Calculated properties

Calculations on a Si dangling bond back-bonded to three Si atoms near the SiO2/Si(001) interface (model 3) (0.9 Å deep in Si, measured from interface 2) with HSE06 (remark: one site in one model; one charge is only metastable; this method failed its lab check) yield an E(+1/0) − EV, with EV of Si of -0.12 eV, an E_CBM(Si) − ε(+1/0) of 1.25 eV, a thermodynamic transition level ε(+1/0) relative to the valence band maximum of amorphous SiO2 of 4.03 eV and an EC − Et (+1/0, a-SiO2) of 3.45 eV. With HISS, we obtain for V_N defect in the interface region of Si3N4 on Si(001) (d = 3.3 Å from interface 2 into a-Si3N4, local coordination 3 × Si) (remark: one site in one model; the same calculation in HSE06 missed its lab check) an E(0/-1) − EV, with EV of Si of 0.23 eV. Calculations on a Si vacancy near the Si4O5N2/Si(001) interface (Si side of interface 2, 8.9 Å in, site bound to 4 Si) with HSE06 (remark: one site in one model; one charge is only metastable; a nearby site is lower; a lower state of another sort isn't counted; this method missed its lab check) yield an E(+2/+1) − EV, with EV of Si of -0.06 eV, an E_CBM(Si) − ε(+2/+1) of 1.19 eV, a thermodynamic transition level ε(+2/+1) relative to the valence band maximum of amorphous Si4O5N2 of 2.12 eV and an EC − Et (+2/+1, a-Si4O5N2) of 3.88 eV.